r²SCAN+rVV10 run on Cl6In3K2Na in C2/m, monoclinic finished: distance to the next valence band = 0.34 eV